DFT results

bond scission of adsorbed CH3CH2CHCH2 that gives CH3CHCHCH2* and H* on iridium (111) by r2SCAN+rVV10//rev-vdW-DF2 (remark: the same calculation in rev-vdW-DF2 missed its lab check) => forward barrier Ea,fwd, referenced to the adsorbed reactant 0.35 eV, energy of the activated complex relative to the reactant in the gas phase -1.32 eV